Computed values

* Te2Se (No. 186): r2SCAN+rVV10 and r2SCAN average high-frequency dielectric constant ε∞ 26.89
* AlAsO4 (P3121): r2SCAN average high-frequency dielectric constant ε∞ 2.60, average static dielectric constant 4.9, average polar optical phonon (POP) energy 77 meV, average phonon energy ⟨ħω⟩ 58 meV
* magnetoplumbite-type Al12CaO19: r2SCAN average high-frequency dielectric constant ε∞ 3.08
* Ba2PdO3 (Immm): r2SCAN average high-frequency dielectric constant ε∞ 5.36
* NbIr3Ba4O12 (No. 166): r2SCAN average high-frequency dielectric constant ε∞ 7.59
* Bi2OSF2 (No. 26): r2SCAN+rVV10 and r2SCAN average high-frequency dielectric constant ε∞ 5.89
* Hf7TiO16 (P1): r2SCAN average high-frequency dielectric constant ε∞ 4.90, average static dielectric constant 25.0, average polar optical phonon (POP) energy 74 meV, average phonon energy ⟨ħω⟩ 46 meV
* Ge2Sb2Se5 (No. 164): r2SCAN+rVV10 and r2SCAN average high-frequency dielectric constant ε∞ 28.04